Simulation summary

| formula | space group | case | theory | remark | result | expt. |
|---|---|---|---|---|---|---|
| PdP2 | C2/c | - | r2SCAN+rVV10 | - | crystal density 5.59 g/cm3; energy above the convex hull of competing phases -161 meV per atom; cohesive energy 4.34 eV/atom | density 5.638 g/cm³ (x-ray) |
| Fe₄LiO₈Tl | F-43m, No. 216 | - | r2SCAN+U | - | V/N 11.5 A^3/atom | - |
| 2H-Te₂W | P6₃/mmc, No. 194 | temperature: 300 | Boltzmann equation in r2SCAN+rVV10 | relaxed again to a c axis 7% shorter than its try's | r2SCAN BTE lattice thermal conductivity at 300 K, averaged over x, y and z 18.25 W/m-K; lattice thermal conductivity along the least conductive direction at 300 K (BTE, r2SCAN) 2.34 W/m-K; highest-to-lowest directional ratio of lattice thermal conductivity κl at 300 K obtained by solving the BTE with r2SCAN force constants 11.18; average frequency-normalised phonon linewidth at 300 K (Boltzmann transport, r2SCAN) 0.30 %; Wigner coherence term as a fraction of the total lattice thermal conductivity at 300 K (r2SCAN, Boltzmann transport) 0.00 % | - |
| InS₂ | R3m, No. 160 | - | rev-vdW-DF2 | - | net magnetization 0.00 μ_B/atom | - |